With r2SCAN+D3(BJ), we obtain for C2CaCdO6 (R-3) a mean electron effective mass of 0.82 m_e.
Calculations on ScTa2In4 (I4/mmm) with r2SCAN yield a density of 9.738 g/cm³, a mean distance to the nearest neighbour of 2.924 Å, a lattice constant a of 7.179 Å, a lattice constant c of 5.732 Å and a mean distance from the In site to its 9 nearest neighbours of 2.966 Å.
Calculations on BaH12Sn2Sr (R-3m) with PBEsol yield a calculated smallest direct gap of 2.130 eV.
Calculations on Pt6SnSr2 (C2/m) with PET-OMat-S (machine-learned potential) yield a lowest optical phonon at the zone centre (negative if imaginary) of 60.46 cm⁻¹.